Simulation summary

[r2SCAN, of the electrons alone, at long wavelengths] rhombohedral NaO12P3Sn4 (#161): n_max − n_min = 0.001, refractive index n = 1.885
[r2SCAN, of the electrons alone, at long wavelengths] Cs2TeO3 (P321): n_max − n_min = 0.036, refractive index n = 1.697